Computed values

MgAl2O4 spinel (Fd-3m), interstitial Ti | r2SCAN with HSE06 band edges (remark: a lower state may be missing; less sure for a partly filled d or f shell; an unsure finite-size correction; the host's gap may be too narrow) | transition level above valence band (+4/+3): 2.67 eV | transition level below conduction band (+4/+3): 4.51 eV | transition level above valence band (+3/+2): 4.29 eV | transition level below conduction band (+3/+2): 2.89 eV
Ti (P6₃/mmc), isolated [101̄0] wire in vacuum, 1.02 nm in diameter,, 24 atoms/cell | RPBE on rescaled r2SCAN geometries | largest atomic magnetic moment: 0.95 μB | lowest atomic magnetic moment (negative if opposed to the largest): -0.95 μB | net sum of the atomic magnetic moments (per 24-atom cell): 0.00 μB
SiC (P6₃mc), Cu interstitial at a 3SSF(5,3) on (0001), 4H, Zhdanov sequence towards the Si face, q = +1 | HSE06 on r2SCAN geometries (VASP) (remark: not checked against measurements; uncertain by about 0.01 eV from the potential step across the fault) | segregation energy (on the lowest site near the fault's middle, negative if bound, from the side of the polar fault on which the guest's energy is lower): 0.049 eV
rutile SnO₂ (P4₂/mnm), Zn_Sn-Ta_Sn pair, ground-state structure at each charge state q | r2SCAN meta-GGA (remark: not checked against measurements) | relaxation volume (charge -1, Fermi level at the valence band top): -0.8 Å³ | relaxation volume (charge -1, Fermi level at the conduction band bottom): -9.4 Å³ | slope of the formation energy with tensile biaxial strain in the (001) plane (charge -1, Fermi level at the valence band top): -14 meV/% | slope of the formation energy with tensile strain under uniaxial stress along [100] (charge -1, Fermi level at the valence band top): -3 meV/%
antipolar orthorhombic (Pbca) ZrO2 with Be on 3.12% of the cation sites and compensating vacancies on 1.56% of the O sites, clamped to the polar phase's (001) plane at +2% biaxial strain, in its own lowest orientation, one quasi-random Zr31BeO63 cell | DFT-LDA (remark: not checked against measurements) | energy relative to the polar Pca21 film: -21.6 meV per formula unit
initially clean rutile GeO₂(110) with 5.6 adsorbed HCl molecules per nm², reaction HCl(g) → HCl(surface, split or whole), surface area of 1.07 nm² per cell | r2SCAN+rVV10 (remark: not checked against measurements; sensitive to the slab's thickness) | mean reaction energy (from zero up to this coverage): -1.25 eV | mean reaction energy (from 3.7 per nm² up to this coverage): -0.49 eV
HfSSe on ZrS₂ with the Se plane at the interface (Se-Hf-S upward), midway between AbC AcB and AbC BaC stacking, bottom-up stacking notation, uppercase anions, strained into a commensurate 1×1 cell | RPA@PBEsol on r2SCAN+rVV10 geometries (remark: not checked against measurements; sensitive to the layer spacing, which this method didn't relax) | energy relative to AbC AcB stacking: 20.82 meV per unit cell
Nb₂N (P3̄1m), Pd impurity, chemical potentials bounded by the elemental phases or spontaneous vacancy formation, competing compounds not considered | PBEsol on r2SCAN geometries (remark: the same calculation in r2SCAN missed its lab check) | equilibrium activation energy of diffusion by Nb vacancies, from its most stable site (Nb-rich): 6.02 eV | equilibrium activation energy of diffusion by Nb vacancies, from its most stable site (N-rich): 4.41 eV
amorphous indium gallium zinc oxide with an atomic ratio of In:Ga:Zn = 3:2:1, O atom (bonded to 1 In, 2 Ga and 1 Zn; 3.16 Å from the defect) at interstitial H (charge -1; as H on metal; nearest metals In at 1.8 Å, In at 2.2 Å, Zn at 2.8 Å, In at 3.2 Å and Ga at 3.4 Å) | HSE06 on r2SCAN geometries (remark: such values missed their lab check; a learned potential made the glass; usually not the lowest form at this charge) | quadrupole coupling C_Q of ¹⁷O: -3.70 MHz
RhAl (Pm3̄m), vacancy-mediated migration of W, on the Al sublattice, in a pair with one Al vacancy | r2SCAN meta-GGA (remark: this method missed its lab check) | activation energy of diffusion at a fixed vacancy concentration: 3.23 eV
hydroxyl-covered α-Al₂O₃(0001) surface bearing 15.3 bridging OH groups nm⁻², reaction O-H* + O-HfCl3* → (O)2HfCl2* + HCl (later ligand exchange; following O-H* + HfCl4 → O-HfCl3* + HCl; the grafted Hf is bonded to one O and two OH of the surface), A = 1.37 nm² per surface cell | rev-vdW-DF2//r2SCAN+rVV10 (remark: r2SCAN+rVV10 missed its lab check on barriers; a lower path may exist; the path ends above the lowest product, and the step's own rise may be far lower) | overall barrier (largest rise from any state to a later one, desorption included): 2.01 eV
α-cristobalite SiO₂(101) surface with 4.9 single silanols/nm², etch step (*O)SiF(CH3)2 + HF(g) + H2O(g) → *OH + H2O(g) + SiF2(CH3)2(g) (HF breaking the last Si-O back bond, with H2O as the proton's relay), simulation cell of 1.63 nm² | RPBE//r2SCAN+rVV10 (remark: r2SCAN+rVV10 missed its lab check on barriers) | activation barrier (from the adsorbed state): 1.21 eV | transition-state energy (relative to the separated reactants): 0.47 eV | reverse barrier (from the adsorbed products): 1.17 eV | overall barrier (largest rise from any state to a later one, desorption included): 1.21 eV
surface-hydroxylated m-HfO₂(1̄11) (2.3 OH_t and 2.3 OH_br per nm²), surface O atom (bonded to Hf, and to Ga of the adsorbate; accepting an H bond from O; level with the adsorbate-free surface's top heavy atom) beside the adsorbed product of the step O-H* + Ga(NMe2)3 → O-Ga(NMe2)2* + HNMe2, adsorbed at a surface density of 0.76 × 10¹⁴ per cm² | r2SCAN on r2SCAN+rVV10 geometries (remark: the product may have lower forms) | Bader charge of O (ground state): -1.27 e | Bader charge of O (with the core hole, counting its charge): -0.76 e
W (Im3̄m), [011̄]-oriented step edge, as found on vicinal surfaces inclined toward (111), on the (211) face, obtained from the unreconstructed stepped (855) surface with single-layer steps and 11.8 Å terraces | RPBE on rescaled PBEsol geometries (remark: the same calculation in r2SCAN+rVV10 missed its lab check; not converged with the slab's thickness or the k-mesh; depends on the convention for the terraces' area, here their perpendicular projection) | step formation energy per period: 405 meV | step formation energy per length: 89.6 meV/Å
the aqueous cleavage of the Si-N bond of Si(NH2)F2-N(SiH3)2 (a cluster model of silicon nitride) by H2PO4⁻, 3 further explicit waters, etchant at 1 mol/L, associative path | PBE0-D3(BJ)/SMD//B3LYP-D4 (remark: this method missed its lab check) | Gibbs energy of the reactant complex relative to the separated reactants (25 °C): 17.8 kJ/mol | Gibbs energy of the first intermediate relative to the separated reactants (adduct, 25 °C): -0.9 kJ/mol | Gibbs energy of the second transition state relative to the separated reactants (2 H transfers, 25 °C): 2.8 kJ/mol | Gibbs energy of the second intermediate relative to the separated reactants (adduct, 25 °C): -27.0 kJ/mol | Gibbs energy of the third transition state relative to the separated reactants (Si-O forms, 25 °C): -5.7 kJ/mol | Gibbs energy of the third intermediate relative to the separated reactants (adduct, 25 °C): -26.8 kJ/mol
Nb (Im3̄m), Be impurity | RPBE on r2SCAN geometries (remark: the same calculation in r2SCAN missed its lab check) | equilibrium activation energy of diffusion as an interstitial, from its most stable site: 1.65 eV
gas-phase reaction Ga(CH₃)₂(NH₂) + NH₃ → Ga(CH₃)(NH₂)₂ + CH₄ | CCSD(T)//ωB97X-D3(BJ) (remark: the same calculation in ωB97M-V missed its lab check on activation energies; its basis overbinds saddles with such heavy atoms, so the barrier is probably too low) | activation enthalpy at 298 K (from separated reactants, singlet path): 93.4 kJ/mol
GaP, Os_Ga defect, total spin moment of 1 μB in the 0 charge state and 2 μB in the -1 charge state | DD-r2SCAN (remark: the spin is unsure) | transition level above valence band (0/-1): 1.54 eV | transition level below conduction band (0/-1): 0.81 eV
HCOOH* → COOH* + H* on Mo(321) precovered with 10.8 F/nm², in-plane cell area 1.11 nm² | harmonic transition-state theory on optB88-vdW//rev-vdW-DF2 (remark: the same calculation in rev-vdW-DF2 missed its lab check on clean surfaces' barriers; the layer rearranges into a higher form than its reference, and a lower one may exist) | log10 of the backward rate constant in s⁻¹ (300 °C, per site at unit coverages): 6.9
unfunctionalized RuAl(110), ordered monolayer of the sulfonic acid C10H5F17O3S (R-SO3H → RSO3* + ½ H2, R = 1H,1H,2H,2H-perfluorodecyl), 2.28 molecules per square nanometre, with 2 in the computational cell | rev-vdW-DF2 (remark: this kind of calculation missed its lab check; r2SCAN+rVV10's magnetism here may be an artefact) | monolayer thickness (from the uncoated surface's top atom to the molecules', not counting H): 11.4 Å
amorphous indium gallium zinc oxide with an atomic ratio of In:Ga:Zn = 4:1:1, O atom (bonded to 3 In and 1 Zn; 3.54 Å from the defect) at interstitial H (charge +1; as a hydroxyl; nearest metals In at 2.6 Å, In at 2.7 Å, In at 2.7 Å, In at 3.0 Å and In at 3.1 Å) | LAK on r2SCAN geometries (remark: such values missed their lab check; a learned potential made the glass) | quadrupole coupling C_Q of ¹⁷O: 1.87 MHz
Ti replacing Ru at the coincidence interface of RuAl(110) with O-terminated α-quartz SiO₂(0001), one solute per 1.26 nm² of interface, lattice-matched at 10:6 surface cells with a 0° twist, mismatch strain of 1.1% and -1% taken up by SiO₂ | DFT (PBEsol) (remark: the same calculation in r2SCAN missed its lab check; an idealized interface, with no sites tried inside the SiO2; the partner has distorted; the interface was relaxed in a higher electronic state; the conductor would break within itself first; the fracture surfaces are metastable; the bare oxygen-rich face may have a lower form) | Rice-Wang change in the work of separation per solute atom (negative if embrittling) (solute on the RuAl fracture surface): 0.25 eV
amorphous Sc2O3, one Ne atom, at one cell's bottleneck, in a ring of 4 Sc and 4 O atoms, centred 1.54 Å from the nearest atom of the undisturbed glass, closest contact Ne to Sc 2.23 Å | r2SCAN on r2SCAN+rVV10 geometries (remark: not checked against measurements; a learned potential made the glass; bonds of the glass change) | barrier to permeation (highest point of the easiest path through the glass, relative to the free gas): 2.54 eV | barrier to diffusion (highest point of the easiest path through the glass, relative to the lowest site): 2.05 eV
BN (F4̄3m), N_B defect, total spin moment of 0 μB in the +2 charge state and 1 μB in the +1 charge state | HISS (remark: this method missed its lab check) | transition level above valence band (+2/+1): 1.83 eV | transition level below conduction band (+2/+1): 4.82 eV
AlAs (F4̄3m), As recoil, 4 Al nearest neighbours, 144-atom supercell at 0 K, initial velocity ~3° from [110] and 33° from the vector to one of those neighbours, aimed to pass 0.2 Å from the As atom 4.0 Å ahead | r2SCAN molecular dynamics | greatest kinetic energy of any other atom (after a recoil of 6.91 eV): 1.6 eV | greatest kinetic energy of any other atom (after a recoil of 8.29 eV): 2.0 eV | greatest kinetic energy of any other atom (after a recoil of 9.95 eV): 2.3 eV | greatest kinetic energy of any other atom (after a recoil of 11.9 eV): 2.8 eV | greatest kinetic energy of any other atom (after a recoil of 14.3 eV): 3.3 eV | greatest kinetic energy of any other atom (after a recoil of 17.2 eV): 3.8 eV
clean m-ZrO₂(1̄11), C atom (bonded to 2 H and 2 C) of intact adsorbed EtCOOH, adsorbed at a surface density of 0.75 × 10¹⁴ per cm² | PBEsol ΔSCF on r2SCAN+rVV10 geometries (remark: its lab check passed, but had no case like this; at best metastable, as a reacted form is lower; a bond of the surface opens) | core-level C 1s binding energy (from the vacuum level of the adsorbate-free surface, calibrated to one measured line): 289.97 eV
NH₂/H-terminated GaN(101̄0) (one NH₂ on each surface Ga, one H on each surface N), band of the rock of NH2 bonded to Ga (one mode per cell) at the reacting site after the step N-H* + SiMe3(NMe2) → N-SiMe3* + HNMe2, in-plane cell area of 1.0 nm² | DFT (PBEsol) (remark: another conformer than in r2SCAN+rVV10; the product may have lower forms) | harmonic wavenumber: 867 cm-1
α-Ga₂O₃ (R3̄c), Cuᵢ defect, direction-averaged, q = +1, n_def = 1e20 cm⁻³, carrier-phonon scattering not included | r2SCAN + T-matrix and Boltzmann transport (remark: this method missed its lab check on dopants that give free carriers; the defect's scattering is probably a little low; rough, as an atom is too loosely held to be harmonic) | lattice thermal conductivity at 200 K: 20.8 W/(m K) | lattice thermal conductivity at 400 K: 10.2 W/(m K) | lattice thermal conductivity at 600 K: 6.90 W/(m K)
Ni at the coincidence-site interface formed by joining Rh(111) to Ti(0001), area per solute 1.00 nm², surface cell ratio 16:13, relative rotation 13.9°, residual Ti strain 1.6% / 1.6% | r2SCAN meta-GGA (remark: not checked against measurements; an idealized interface, with no sites tried inside the Ti; a lower structure may exist; the conductor would break within itself first) | free-surface segregation energy from a substitutional site in bulk Rh (negative if bound) (solute on the Ti fracture surface): 0.03 eV
P substituting for Si at the coincidence interface of tetragonal MoSi2(110) with TiN(001), one solute atom per 1.06 nm², matched at 6:12 surface cells, rotated by 1.7°, TiN strained by 2.7% and -3.8% | RPBE (remark: not checked against measurements; an idealized interface, with no sites tried inside the TiN) | segregation energy from a substitutional site in bulk MoSi2 (negative if bound) (most stable site): -0.61 eV
InGaZnO₄ (P2/m), W_In-F_O pair, cation-ordered model, In site with 6 nearest-neighbour O averaging 2.19 Å, O site with 1 Ga and 3 In nearest neighbours averaging 2.15 Å, net spin moment 1 μB for charge +3 and 2 μB for charge +2 | r2SCAN meta-GGA (remark: the pair isn't bound at some charges; from an extrapolated curve; such barriers missed their lab check, and real ones can be far lower) | classical capture barrier from the configuration-coordinate curves (electron capture at charge +3): 0.13 eV | Marcus capture barrier (electron capture at charge +3): 0.12 eV | Marcus capture barrier (hole capture at charge +2): 0.12 eV
monolayer MoS₂ capped with amorphous SiO₂, Mo atom (bonded to 5 S at 2.35 to 2.39 Å; 2.3 Å from the defect's centre; 3.0 Å into the monolayer MoS2 from the other interface) at an S vacancy (charge 0; 1.5 Å into the monolayer MoS2 from the interface) in a stack | r2SCAN ΔSCF on HSE06+D3(BJ) geometries (remark: atoms' shifts narrowly missed their lab check; one small model of the interface; includes a wider rearrangement of the stack; atoms move off their sites) | core-level Mo 3d binding-energy shift (relative to the mean line inside the monolayer MoS2 without the defect): -0.14 eV